r2SCAN+rVV10 predicts that a surface O atom (bonded to 2 Zr, and to Zr of the adsorbate; 0.4 Å below the adsorbate-free surface's top heavy atom) beside the adsorbed product of the step O-H* + O-Zr(NMe2)3* → (O)2Zr(NMe2)2* + HNMe2 (earlier: Zr(NMe2)4 binds at O-H and loses NMe2 as HNMe2) on hydroxylated m-ZrO₂(1̄11) at a bridging OH coverage of 4.5 nm⁻² (adsorption density 0.75 nm⁻²) (remark: the product may have lower forms) has a shortest O–Zr bond length of 2.05 angstrom, a longest O–Zr bond of 2.18 angstrom and a surface–adsorbate O–Zr bond length of 2.04 angstrom.